Calculated properties

Pd3S2 (R32) was studied in MACE-MPA-0 (machine-learned potential), where its volume equals 17.4 Å³ per atom.